First-principles data

PET-OMAD-S (machine-learned potential) run on C7 Ge5 Hf1 Si1 (Cm, monoclinic) finished: volume = 12.2 Å³ per atom
r2SCAN+rVV10 run on Y2Ni4AlGe3 (P-4m2) finished: volume = 15.6 Å³ per atom
SevenNet-0 (machine-learned potential) run on CeU3B3C5 (Pmm2) finished: volume = 12.0 Å³ per atom
r2SCAN run on K2Sc2TeSeS2 (Cm) finished: volume = 26.0 Å³ per atom
HSE06+D3 run on H8N2IBr (P4mm) finished: volume = 12.7 Å³ per atom
r2SCAN run on InAl3GaBP6 (Cm) finished: volume = 19.7 Å³ per atom
r2SCAN run on HfTi2N2 (Immm) finished: volume = 12.3 Å³ per atom
PET-MAD-S 1.6 (machine-learned potential) run on zirconium tantalum nitride (Zr4TaN4) (I4/m, tetragonal) finished: volume = 13.0 Å³ per atom